Relaxed structures from a DFT study of the etch step (*N)2SiF2 + HF(g) + H2O(g) → (*N)SiF3 + *NH + H2O(g) (HF breaking the Si-N back bond, with H2O as the proton's relay; once the site has reacted with 1 HF; the site also has a dative bond to *NH2) on β-Si3N4(0001) with 6.0 F and 6.0 NH per nm²

They can include metastable forms, forms that only their symmetry keeps from distorting, and reference structures, such as a clean host or a free molecule. Many lattices were held, and may come from another functional. Learned potentials proposed many of the starting structures, and made any amorphous part.

A slab (11 F, 31 H, 60 N, 1 O and 45 Si atoms), relaxed in r2SCAN+rVV10 with the first 60 atoms held:
148
Lattice="13.1581 0 0 -6.5791 11.3953 0 0 0 25" pbc="T T F"
H 10.907 0.976 6
H 6.859 1.361 6
H 1.971 1.461 6
H 4.328 4.775 6
H 0.28 5.159 6
H 8.55 5.26 6
H -2.251 8.573 6
H 6.859 8.958 6
H 1.971 9.058 6
H 4.546 1.866 6.36
H -0.657 2.727 6.36
H 9.269 3.005 6.359
H -2.033 5.664 6.36
H 5.922 6.525 6.36
H 2.689 6.803 6.359
H 4.546 9.463 6.36
H -0.657 10.323 6.36
H -3.89 10.602 6.359
N 8.772 0 7.197
Si 10.487 0.212 7.197
Si 7.731 1.379 7.197
Si 1.52 2.207 7.197
N -0.203 2.392 7.197
N 4.609 2.426 7.197
N 8.752 2.779 7.197
N 2.193 3.798 7.197
Si 3.908 4.011 7.197
Si 1.152 5.177 7.197
Si 8.099 6.006 7.197
N -1.97 6.225 7.197
N 6.376 6.191 7.197
N 2.173 6.577 7.197
N -4.386 7.597 7.197
Si -2.672 7.809 7.197
Si 7.731 8.975 7.197
Si 1.52 9.804 7.197
N -0.203 9.989 7.197
N 4.609 10.023 7.197
N -4.406 10.375 7.197
N 4.386 0 8.649
N 10.985 1.02 8.649
N 1.97 1.372 8.649
N 6.783 1.406 8.649
Si 5.059 1.591 8.649
Si -1.152 2.42 8.649
Si 9.251 3.586 8.649
N -2.193 3.799 8.649
N 4.406 4.818 8.649
N 0.203 5.205 8.649
N 8.549 5.171 8.649
Si -1.52 5.389 8.649
Si 5.427 6.218 8.649
Si 2.672 7.384 8.649
N 4.386 7.597 8.649
N -2.173 8.617 8.649
N 1.97 8.969 8.649
N 6.782 9.003 8.649
Si 5.059 9.188 8.649
Si -1.152 10.017 8.649
Si -3.908 11.183 8.649
Si 10.487 0.189 10.08
Si 7.739 1.375 10.087
N -0.221 2.386 10.101
N 4.62 2.416 10.1
N 8.765 2.78 10.1
N 2.197 3.781 10.092
Si 3.907 3.999 10.084
Si 1.17 5.162 10.084
Si 8.095 6.015 10.087
N -1.952 6.214 10.107
N 6.371 6.201 10.093
N 2.17 6.588 10.101
N -4.383 7.602 10.101
Si -2.667 7.802 10.094
Si 7.747 8.996 10.086
Si 1.499 9.804 10.091
N -0.227 9.988 10.108
N 4.628 10.012 10.101
N -4.412 10.412 10.119
N 2.197 11.388 10.098
Si 1.516 2.186 10.151
N 10.965 1.001 11.538
N 6.79 1.344 11.52
Si -1.192 2.397 11.518
N 4.379 4.86 11.496
N 0.225 5.121 11.532
N 8.581 5.182 11.522
N -2.214 8.625 11.537
N 1.981 8.991 11.533
N 6.788 8.958 11.522
N 1.904 1.402 11.641
Si 5.076 1.599 11.57
Si 9.241 3.59 11.564
Si -1.485 5.383 11.565
Si 5.427 6.219 11.552
Si 2.662 7.401 11.562
Si 5.077 9.183 11.564
Si -1.189 10.019 11.572
Si -3.955 11.233 11.617
N 4.361 0.015 11.686
N -2.187 3.791 11.673
N 4.383 7.604 11.671
N 4.748 2.585 12.925
N 8.694 2.718 12.93
Si 3.937 4.064 12.946
N 6.45 6.151 12.924
N -1.932 6.286 12.943
N 2.094 6.568 12.942
N -0.174 9.941 12.95
N 4.597 10.089 12.947
Si 10.408 0.206 12.962
Si 7.705 1.343 12.972
N -0.204 2.303 13.01
Si 1.195 5.144 12.958
Si 8.131 5.978 12.975
Si -2.672 7.805 12.979
Si 7.733 8.857 12.95
Si 1.504 9.795 12.975
N -4.498 10.278 12.969
N 2.258 3.824 13.056
N 8.798 7.543 13.121
N 2.157 11.374 13.114
Si 1.682 2.226 13.317
H -0.445 1.453 13.547
H -0.517 3.024 13.667
H 4.427 9.487 13.747
H 4.712 2.054 13.788
H 9.099 3.023 13.808
H -1.85 5.79 13.823
H 5.979 6.356 13.798
H 2.552 6.831 13.808
H -0.638 10.185 13.819
H -3.903 10.402 13.79
F 2.766 1.177 13.944
H -5.808 11.035 14.141
F 10.858 1.065 14.235
F 4.363 4.937 14.215
F 0.191 5.054 14.199
F 8.613 5.146 14.245
F 6.727 8.782 14.197
F 6.773 1.321 14.26
F -2.229 8.642 14.257
F 2.034 8.994 14.251
O 0.263 0.034 14.883
F 1.177 2.491 14.879
H 6.164 10.768 15.06
H -4.909 11.016 15.81
F -4.118 10.515 15.955

A slab (11 F, 31 H, 60 N, 1 O and 45 Si atoms), relaxed in r2SCAN+rVV10 with the first 60 atoms held:
148
Lattice="13.1581 0 0 -6.5791 11.3953 0 0 0 25" pbc="T T F"
H 10.907 0.976 6
H 6.859 1.361 6
H 1.971 1.461 6
H 4.328 4.775 6
H 0.28 5.159 6
H 8.55 5.26 6
H -2.251 8.573 6
H 6.859 8.958 6
H 1.971 9.058 6
H 4.546 1.866 6.36
H -0.657 2.727 6.36
H 9.269 3.005 6.359
H -2.033 5.664 6.36
H 5.922 6.525 6.36
H 2.689 6.803 6.359
H 4.546 9.463 6.36
H -0.657 10.323 6.36
H -3.89 10.602 6.359
N 8.772 0 7.197
Si 10.487 0.212 7.197
Si 7.731 1.379 7.197
Si 1.52 2.207 7.197
N -0.203 2.392 7.197
N 4.609 2.426 7.197
N 8.752 2.779 7.197
N 2.193 3.798 7.197
Si 3.908 4.011 7.197
Si 1.152 5.177 7.197
Si 8.099 6.006 7.197
N -1.97 6.225 7.197
N 6.376 6.191 7.197
N 2.173 6.577 7.197
N -4.386 7.597 7.197
Si -2.672 7.809 7.197
Si 7.731 8.975 7.197
Si 1.52 9.804 7.197
N -0.203 9.989 7.197
N 4.609 10.023 7.197
N -4.406 10.375 7.197
N 4.386 0 8.649
N 10.985 1.02 8.649
N 1.97 1.372 8.649
N 6.783 1.406 8.649
Si 5.059 1.591 8.649
Si -1.152 2.42 8.649
Si 9.251 3.586 8.649
N -2.193 3.799 8.649
N 4.406 4.818 8.649
N 0.203 5.205 8.649
N 8.549 5.171 8.649
Si -1.52 5.389 8.649
Si 5.427 6.218 8.649
Si 2.672 7.384 8.649
N 4.386 7.597 8.649
N -2.173 8.617 8.649
N 1.97 8.969 8.649
N 6.782 9.003 8.649
Si 5.059 9.188 8.649
Si -1.152 10.017 8.649
Si -3.908 11.183 8.649
N 8.771 0.003 10.095
Si 10.486 0.2 10.086
Si 7.739 1.388 10.09
Si 1.5 2.208 10.096
N -0.226 2.395 10.101
N 4.635 2.425 10.103
N 8.76 2.794 10.105
N 2.196 3.796 10.147
Si 3.91 3.999 10.1
Si 1.162 5.179 10.103
Si 8.091 6.006 10.091
N -1.935 6.217 10.111
N 6.361 6.182 10.101
N 2.173 6.593 10.1
N -4.382 7.59 10.103
Si -2.664 7.797 10.094
Si 7.746 8.978 10.087
Si 1.508 9.813 10.086
N -0.217 9.983 10.103
N 4.624 10.015 10.1
N -4.385 10.371 10.1
N 10.952 1.019 11.531
N 2.015 1.342 11.452
N 6.791 1.371 11.532
N 4.353 4.845 11.547
N 8.583 5.195 11.531
N -2.207 8.628 11.535
N 1.997 9.003 11.526
N 6.798 8.973 11.533
Si 5.073 1.589 11.566
Si -1.161 2.404 11.572
Si 9.254 3.602 11.569
N 0.242 5.144 11.57
Si -1.484 5.384 11.58
Si 5.42 6.221 11.565
Si 2.666 7.412 11.554
Si 5.084 9.194 11.565
Si -1.155 10 11.573
Si -3.9 11.18 11.57
N -2.182 3.802 11.673
N 4.387 7.609 11.667
N -2.178 11.39 11.686
H 2.056 1.922 12.283
N 4.629 2.52 12.938
N 8.695 2.739 12.94
N 6.459 6.189 12.92
N -1.968 6.299 12.942
N 2.114 6.568 12.93
N 4.613 10.101 12.946
Si 10.443 0.228 12.968
Si 7.724 1.353 12.973
N -0.212 2.356 12.998
Si 3.964 4.072 13.026
Si 1.163 5.173 13.029
Si 8.14 6.024 12.969
Si -2.683 7.831 12.982
Si 7.74 8.949 12.973
Si 1.541 9.807 12.975
N -0.141 9.926 12.951
N -4.475 10.35 12.956
N -4.374 7.603 13.129
N 2.178 11.39 13.117
H 0.15 1.439 13.256
N 2.283 3.93 13.496
H 4.705 1.995 13.803
H -0.741 2.694 13.794
H 9.117 3.036 13.813
H -1.919 5.79 13.817
H 5.997 6.4 13.796
H 2.627 6.804 13.773
H 4.516 9.529 13.778
H -0.61 10.17 13.816
H -4.094 10.684 13.835
F 4.574 4.905 14.245
F 8.62 5.199 14.248
F 2.072 9.002 14.248
F 10.858 1.05 14.279
F 6.77 1.332 14.253
F 0.146 5.224 14.257
F -2.221 8.661 14.263
F 6.773 8.914 14.256
F 2.343 1.409 14.445
Si 2.059 2.913 14.842
H 6.521 10.621 15.242
O 0.132 0.126 15.528
F 0.685 3.01 15.59
H 12.428 0.508 15.719
F 3.167 3.214 15.924

A slab (11 F, 31 H, 60 N, 1 O and 45 Si atoms), relaxed in r2SCAN+rVV10 with the first 60 atoms held:
148
Lattice="13.1581 0 0 -6.5791 11.3953 0 0 0 25" pbc="T T F"
H 10.907 0.976 6
H 6.859 1.361 6
H 1.971 1.461 6
H 4.328 4.775 6
H 0.28 5.159 6
H 8.55 5.26 6
H -2.251 8.573 6
H 6.859 8.958 6
H 1.971 9.058 6
H 4.546 1.866 6.36
H -0.657 2.727 6.36
H 9.269 3.005 6.359
H -2.033 5.664 6.36
H 5.922 6.525 6.36
H 2.689 6.803 6.359
H 4.546 9.463 6.36
H -0.657 10.323 6.36
H -3.89 10.602 6.359
N 8.772 0 7.197
Si 10.487 0.212 7.197
Si 7.731 1.379 7.197
Si 1.52 2.207 7.197
N -0.203 2.392 7.197
N 4.609 2.426 7.197
N 8.752 2.779 7.197
N 2.193 3.798 7.197
Si 3.908 4.011 7.197
Si 1.152 5.177 7.197
Si 8.099 6.006 7.197
N -1.97 6.225 7.197
N 6.376 6.191 7.197
N 2.173 6.577 7.197
N -4.386 7.597 7.197
Si -2.672 7.809 7.197
Si 7.731 8.975 7.197
Si 1.52 9.804 7.197
N -0.203 9.989 7.197
N 4.609 10.023 7.197
N -4.406 10.375 7.197
N 4.386 0 8.649
N 10.985 1.02 8.649
N 1.97 1.372 8.649
N 6.783 1.406 8.649
Si 5.059 1.591 8.649
Si -1.152 2.42 8.649
Si 9.251 3.586 8.649
N -2.193 3.799 8.649
N 4.406 4.818 8.649
N 0.203 5.205 8.649
N 8.549 5.171 8.649
Si -1.52 5.389 8.649
Si 5.427 6.218 8.649
Si 2.672 7.384 8.649
N 4.386 7.597 8.649
N -2.173 8.617 8.649
N 1.97 8.969 8.649
N 6.782 9.003 8.649
Si 5.059 9.188 8.649
Si -1.152 10.017 8.649
Si -3.908 11.183 8.649
Si 10.488 0.189 10.079
Si 7.743 1.374 10.086
Si 1.516 2.189 10.139
N -0.219 2.394 10.09
N 4.628 2.421 10.104
N 8.763 2.785 10.103
N 2.196 3.782 10.107
Si 3.909 4.001 10.089
Si 1.166 5.164 10.087
Si 8.09 6.015 10.089
N -1.943 6.222 10.107
N 6.364 6.192 10.099
N 2.163 6.589 10.101
N -4.381 7.6 10.102
Si -2.666 7.807 10.095
Si 7.746 8.991 10.091
Si 1.502 9.801 10.093
N -0.222 9.984 10.104
N 4.626 10.01 10.103
N -4.403 10.402 10.113
N 2.2 11.385 10.097
N 10.961 1.017 11.529
N 6.807 1.336 11.522
Si -1.209 2.42 11.486
N 4.342 4.868 11.509
N 0.223 5.108 11.543
N 8.574 5.195 11.53
N -2.21 8.635 11.536
N 1.983 8.985 11.537
N 6.792 8.955 11.53
N 1.92 1.388 11.614
Si 5.097 1.613 11.58
Si 9.229 3.602 11.568
Si -1.489 5.398 11.569
Si 5.415 6.213 11.559
Si 2.659 7.392 11.566
Si 5.081 9.178 11.565
Si -1.174 10.025 11.571
Si -3.925 11.219 11.599
N 4.383 0.025 11.671
N -2.198 3.81 11.664
N 4.379 7.601 11.671
N 4.802 2.618 12.923
N 8.697 2.726 12.936
N 6.437 6.15 12.933
N -1.942 6.307 12.943
N 2.095 6.534 12.943
N -0.156 9.951 12.949
N 4.628 10.099 12.937
Si 10.437 0.205 12.961
Si 7.724 1.339 12.972
N -0.197 2.326 12.95
Si 3.933 4.053 12.968
Si 1.194 5.109 12.968
Si 8.12 6.006 12.977
Si -2.69 7.83 12.979
Si 7.725 8.919 12.976
Si 1.525 9.799 12.981
N -4.48 10.309 12.951
N 8.779 7.577 13.129
N 2.186 11.377 13.119
N 2.241 3.769 13.153
Si 1.702 2.132 13.256
H -0.512 1.496 13.46
H -0.49 3.057 13.604
H 4.866 2.162 13.835
H 9.04 3.074 13.825
H -1.907 5.794 13.817
H 5.963 6.345 13.807
H 2.582 6.785 13.796
H 4.65 9.575 13.805
H -0.612 10.247 13.806
H -3.996 10.56 13.806
F 2.886 1.205 13.898
F 10.949 1.041 14.232
F 0.188 5.019 14.22
F 4.322 4.975 14.217
F 8.621 5.173 14.244
F 6.753 8.887 14.243
F 6.795 1.292 14.256
F -2.239 8.661 14.261
F 2.04 8.984 14.253
F 1.056 2.074 14.839
F 4.859 2.435 15.806
H 1.992 2.653 16.167
H 4.018 2.655 16.232
O 2.638 3.008 16.807
H 2.502 3.961 16.806

A slab (11 F, 31 H, 60 N, 1 O and 45 Si atoms), relaxed in r2SCAN+rVV10 with the first 60 atoms held:
148
Lattice="13.1581 0 0 -6.5791 11.3953 0 0 0 25" pbc="T T F"
H 10.907 0.976 6
H 6.859 1.361 6
H 1.971 1.461 6
H 4.328 4.775 6
H 0.28 5.159 6
H 8.55 5.26 6
H -2.251 8.573 6
H 6.859 8.958 6
H 1.971 9.058 6
H 4.546 1.866 6.36
H -0.657 2.727 6.36
H 9.269 3.005 6.359
H -2.033 5.664 6.36
H 5.922 6.525 6.36
H 2.689 6.803 6.359
H 4.546 9.463 6.36
H -0.657 10.323 6.36
H -3.89 10.602 6.359
N 8.772 0 7.197
Si 10.487 0.212 7.197
Si 7.731 1.379 7.197
Si 1.52 2.207 7.197
N -0.203 2.392 7.197
N 4.609 2.426 7.197
N 8.752 2.779 7.197
N 2.193 3.798 7.197
Si 3.908 4.011 7.197
Si 1.152 5.177 7.197
Si 8.099 6.006 7.197
N -1.97 6.225 7.197
N 6.376 6.191 7.197
N 2.173 6.577 7.197
N -4.386 7.597 7.197
Si -2.672 7.809 7.197
Si 7.731 8.975 7.197
Si 1.52 9.804 7.197
N -0.203 9.989 7.197
N 4.609 10.023 7.197
N -4.406 10.375 7.197
N 4.386 0 8.649
N 10.985 1.02 8.649
N 1.97 1.372 8.649
N 6.783 1.406 8.649
Si 5.059 1.591 8.649
Si -1.152 2.42 8.649
Si 9.251 3.586 8.649
N -2.193 3.799 8.649
N 4.406 4.818 8.649
N 0.203 5.205 8.649
N 8.549 5.171 8.649
Si -1.52 5.389 8.649
Si 5.427 6.218 8.649
Si 2.672 7.384 8.649
N 4.386 7.597 8.649
N -2.173 8.617 8.649
N 1.97 8.969 8.649
N 6.782 9.003 8.649
Si 5.059 9.188 8.649
Si -1.152 10.017 8.649
Si -3.908 11.183 8.649
Si 10.491 0.187 10.081
Si 7.745 1.373 10.085
Si 1.515 2.19 10.139
N -0.219 2.396 10.09
N 4.626 2.422 10.1
N 8.761 2.787 10.102
N 2.196 3.783 10.108
Si 3.908 4.003 10.089
Si 1.166 5.166 10.088
Si 8.089 6.015 10.089
N -1.944 6.222 10.107
N 6.364 6.188 10.098
N 2.164 6.589 10.103
N -4.382 7.599 10.099
Si -2.668 7.807 10.094
Si 7.743 8.99 10.091
Si 1.504 9.8 10.095
N -0.221 9.986 10.104
N 4.627 10.009 10.105
N -4.404 10.401 10.112
N 2.2 11.385 10.099
N 10.956 1.023 11.528
N 6.806 1.341 11.522
Si -1.212 2.422 11.485
N 4.349 4.86 11.513
N 0.225 5.11 11.543
N 8.57 5.194 11.531
N -2.211 8.637 11.534
N 1.984 8.986 11.541
N 6.791 8.952 11.527
N 1.92 1.386 11.615
Si 5.096 1.607 11.565
Si 9.228 3.604 11.567
Si -1.488 5.4 11.57
Si 5.417 6.214 11.561
Si 2.662 7.393 11.57
Si 5.079 9.181 11.576
Si -1.174 10.025 11.568
Si -3.928 11.214 11.598
N 4.38 0.024 11.668
N -2.199 3.813 11.666
N 4.38 7.598 11.666
N 4.785 2.605 12.917
N 8.692 2.73 12.937
N 6.436 6.152 12.937
N -1.939 6.31 12.942
N 2.104 6.53 12.948
N -0.157 9.958 12.944
N 4.622 10.099 12.937
N -4.483 10.309 12.949
Si 10.439 0.201 12.961
Si 7.723 1.342 12.973
N -0.197 2.333 12.951
Si 3.924 4.052 12.967
Si 1.191 5.113 12.974
Si 8.12 6.007 12.979
Si -2.689 7.83 12.977
Si 7.724 8.916 12.973
Si 1.525 9.8 12.985
N 8.783 7.576 13.124
N 2.183 11.381 13.13
Si 1.696 2.132 13.25
N 2.234 3.766 13.154
H -0.531 1.51 13.463
H -0.484 3.074 13.598
H 4.79 2.077 13.781
H 9.079 3.054 13.816
H -1.89 5.803 13.819
H 5.973 6.427 13.797
H 2.573 6.8 13.808
H -0.626 10.195 13.812
H -4.025 10.565 13.817
F 2.882 1.205 13.907
H 4.652 9.644 13.857
F 10.943 1.064 14.22
F 4.343 4.925 14.236
F 0.172 5.02 14.21
F 8.625 5.175 14.244
F 6.754 8.856 14.23
F 6.786 1.315 14.262
F -2.232 8.661 14.258
F 2.004 8.985 14.265
F 1.052 2.053 14.85
H 0.843 0.681 15.621
O 4.713 9.739 15.797
H 5.567 10.185 15.911
F -5.93 11.207 15.946
H 4.105 10.204 16.378

A slab (11 F, 31 H, 60 N, 1 O and 45 Si atoms), relaxed in r2SCAN+rVV10 with the first 60 atoms held:
148
Lattice="13.1581 0 0 -6.5791 11.3953 0 0 0 25" pbc="T T F"
H 10.907 0.976 6
H 6.859 1.361 6
H 1.971 1.461 6
H 4.328 4.775 6
H 0.28 5.159 6
H 8.55 5.26 6
H -2.251 8.573 6
H 6.859 8.958 6
H 1.971 9.058 6
H 4.546 1.866 6.36
H -0.657 2.727 6.36
H 9.269 3.005 6.359
H -2.033 5.664 6.36
H 5.922 6.525 6.36
H 2.689 6.803 6.359
H 4.546 9.463 6.36
H -0.657 10.323 6.36
H -3.89 10.602 6.359
N 8.772 0 7.197
Si 10.487 0.212 7.197
Si 7.731 1.379 7.197
Si 1.52 2.207 7.197
N -0.203 2.392 7.197
N 4.609 2.426 7.197
N 8.752 2.779 7.197
N 2.193 3.798 7.197
Si 3.908 4.011 7.197
Si 1.152 5.177 7.197
Si 8.099 6.006 7.197
N -1.97 6.225 7.197
N 6.376 6.191 7.197
N 2.173 6.577 7.197
N -4.386 7.597 7.197
Si -2.672 7.809 7.197
Si 7.731 8.975 7.197
Si 1.52 9.804 7.197
N -0.203 9.989 7.197
N 4.609 10.023 7.197
N -4.406 10.375 7.197
N 4.386 0 8.649
N 10.985 1.02 8.649
N 1.97 1.372 8.649
N 6.783 1.406 8.649
Si 5.059 1.591 8.649
Si -1.152 2.42 8.649
Si 9.251 3.586 8.649
N -2.193 3.799 8.649
N 4.406 4.818 8.649
N 0.203 5.205 8.649
N 8.549 5.171 8.649
Si -1.52 5.389 8.649
Si 5.427 6.218 8.649
Si 2.672 7.384 8.649
N 4.386 7.597 8.649
N -2.173 8.617 8.649
N 1.97 8.969 8.649
N 6.782 9.003 8.649
Si 5.059 9.188 8.649
Si -1.152 10.017 8.649
Si -3.908 11.183 8.649
Si 10.493 0.189 10.083
Si 7.747 1.371 10.085
Si 1.511 2.188 10.141
N -0.22 2.397 10.088
N 4.628 2.423 10.1
N 8.76 2.787 10.101
N 2.195 3.78 10.112
Si 3.907 4.002 10.09
Si 1.166 5.164 10.089
Si 8.088 6.015 10.089
N -1.942 6.224 10.107
N 6.362 6.191 10.101
N 2.165 6.587 10.102
N -4.382 7.599 10.103
Si -2.667 7.807 10.094
Si 7.744 8.99 10.091
Si 1.506 9.8 10.095
N -0.22 9.985 10.103
N 4.63 10.01 10.105
N -4.402 10.399 10.111
N 2.203 11.384 10.098
N 10.962 1.021 11.53
N 6.81 1.338 11.521
Si -1.214 2.428 11.483
N 4.342 4.863 11.515
N 0.225 5.105 11.544
N 8.567 5.195 11.531
N -2.21 8.638 11.535
N 1.982 8.983 11.54
N 6.794 8.96 11.534
N 1.91 1.376 11.616
Si 5.103 1.612 11.566
Si 9.225 3.603 11.566
Si -1.487 5.398 11.568
Si 5.412 6.215 11.562
Si 2.659 7.39 11.571
Si 5.077 9.183 11.576
Si -1.17 10.026 11.568
Si -3.921 11.216 11.592
N 4.385 0.027 11.665
N 10.952 3.816 11.658
N 4.379 7.602 11.669
N -0.2 2.366 12.94
N 4.812 2.621 12.913
N 8.692 2.73 12.936
N 6.434 6.161 12.937
N -1.936 6.307 12.943
N 2.108 6.516 12.944
N -0.155 9.959 12.945
N 4.63 10.102 12.942
Si 10.442 0.206 12.97
Si 7.727 1.338 12.974
Si 3.92 4.049 12.97
Si 1.194 5.098 12.975
Si 8.117 6.005 12.978
Si -2.684 7.827 12.975
Si 7.739 8.918 12.966
Si 1.529 9.798 12.988
N -4.465 10.311 12.953
N -4.373 7.574 13.126
N 2.187 11.379 13.127
N 2.233 3.747 13.174
Si 1.698 2.102 13.261
H -0.547 1.563 13.471
H -0.473 3.123 13.572
H 4.816 2.091 13.777
H 9.096 3.04 13.813
H -1.885 5.8 13.819
H 5.96 6.374 13.808
H 2.552 6.804 13.81
H 4.603 9.619 13.842
H -0.616 10.218 13.81
H -3.922 10.523 13.783
F 2.943 1.219 13.883
F 10.948 1.095 14.207
F 4.342 4.931 14.234
F 0.174 5.018 14.212
F 8.614 5.178 14.249
F 2.013 8.963 14.249
F 6.785 1.308 14.259
F -2.243 8.665 14.259
F 6.797 8.899 14.263
F 1.033 1.888 14.803
F 4.328 10.061 15.745
H 7.104 10.368 15.733
H 0.317 0.495 15.816
H 5.154 10.525 15.955
O 6.591 11.046 16.187

A slab (11 F, 29 H, 60 N and 45 Si atoms), relaxed in r2SCAN+rVV10 with the first 60 atoms held:
145
Lattice="13.1581 0 0 -6.5791 11.3953 0 0 0 25" pbc="T T F"
H 10.907 0.976 6
H 6.859 1.361 6
H 1.971 1.461 6
H 4.328 4.775 6
H 0.28 5.159 6
H 8.55 5.26 6
H -2.251 8.573 6
H 6.859 8.958 6
H 1.971 9.058 6
H 4.546 1.866 6.36
H -0.657 2.727 6.36
H 9.269 3.005 6.359
H -2.033 5.664 6.36
H 5.922 6.525 6.36
H 2.689 6.803 6.359
H 4.546 9.463 6.36
H -0.657 10.323 6.36
H -3.89 10.602 6.359
N 8.772 0 7.197
Si 10.487 0.212 7.197
Si 7.731 1.379 7.197
Si 1.52 2.207 7.197
N -0.203 2.392 7.197
N 4.609 2.426 7.197
N 8.752 2.779 7.197
N 2.193 3.798 7.197
Si 3.908 4.011 7.197
Si 1.152 5.177 7.197
Si 8.099 6.006 7.197
N -1.97 6.225 7.197
N 6.376 6.191 7.197
N 2.173 6.577 7.197
N -4.386 7.597 7.197
Si -2.672 7.809 7.197
Si 7.731 8.975 7.197
Si 1.52 9.804 7.197
N -0.203 9.989 7.197
N 4.609 10.023 7.197
N -4.406 10.375 7.197
N 4.386 0 8.649
N 10.985 1.02 8.649
N 1.97 1.372 8.649
N 6.783 1.406 8.649
Si 5.059 1.591 8.649
Si -1.152 2.42 8.649
Si 9.251 3.586 8.649
N -2.193 3.799 8.649
N 4.406 4.818 8.649
N 0.203 5.205 8.649
N 8.549 5.171 8.649
Si -1.52 5.389 8.649
Si 5.427 6.218 8.649
Si 2.672 7.384 8.649
N 4.386 7.597 8.649
N -2.173 8.617 8.649
N 1.97 8.969 8.649
N 6.782 9.003 8.649
Si 5.059 9.188 8.649
Si -1.152 10.017 8.649
Si -3.908 11.183 8.649
N 8.757 0.012 10.103
Si 10.471 0.2 10.079
Si 7.725 1.402 10.1
Si 1.522 2.219 10.081
N -0.215 2.378 10.114
N 4.62 2.426 10.093
N 8.768 2.794 10.111
Si 3.903 4.009 10.107
Si 1.154 5.211 10.132
Si 8.088 5.99 10.098
N -1.966 6.199 10.111
N 6.359 6.153 10.109
N 2.189 6.6 10.09
N 8.769 7.578 10.102
Si -2.673 7.788 10.091
Si 7.746 8.965 10.085
Si 1.504 9.814 10.085
N -0.221 9.978 10.106
N 4.627 10.029 10.095
N -4.384 10.356 10.087
N 2.179 3.808 10.152
N 2.054 1.33 11.415
N 10.926 1.013 11.538
N 6.767 1.412 11.544
N 8.596 5.184 11.541
Si 2.725 7.434 11.518
N -2.221 8.616 11.538
N 2.012 9.012 11.518
N 6.811 8.991 11.533
Si -3.882 11.152 11.546
Si 5.04 1.606 11.573
Si -1.171 2.368 11.55
Si 9.265 3.591 11.584
N 4.326 4.827 11.568
N 0.227 5.277 11.598
Si -1.492 5.391 11.591
Si 5.409 6.187 11.575
N 4.436 7.62 11.604
Si 5.102 9.199 11.551
Si -1.162 9.986 11.574
N -2.149 3.771 11.698
N -2.173 11.383 11.685
H 2.426 1.925 12.149
H 0.411 1.043 12.652
N 4.417 2.499 12.907
N 6.442 6.144 12.937
N 2.299 6.576 12.88
N -0.153 9.896 12.949
N 4.607 10.1 12.93
N -4.488 10.364 12.948
Si 10.388 0.194 12.958
Si 7.696 1.365 12.988
N -0.106 1.871 12.974
N 8.709 2.724 12.952
Si 3.753 4.072 13.035
Si 8.128 6.013 12.983
N -2.017 6.269 12.956
Si -2.7 7.814 12.989
Si 7.731 8.954 12.986
Si 1.526 9.785 12.974
Si 1.079 5.422 13.13
N 8.764 7.599 13.131
N 2.136 11.383 13.124
N 2.051 4.002 13.424
H -0.793 1.543 13.669
H 4.266 1.911 13.721
H 2.648 6.966 13.747
H 9.122 3.028 13.828
H -1.897 5.782 13.838
H 5.963 6.259 13.823
H 4.635 9.568 13.793
H -0.624 10.096 13.824
H -4.079 10.7 13.813
F -0.288 4.012 13.921
Si 1 2.836 14.111
F 6.724 1.365 14.245
F 2.062 1.575 14.224
F 10.857 1.021 14.261
F 4.4 4.848 14.274
F 8.605 5.192 14.263
F -2.239 8.658 14.259
F 6.76 8.948 14.252
F 2.056 8.996 14.253
F 0.384 6.166 14.373
F 0.583 2.705 15.644
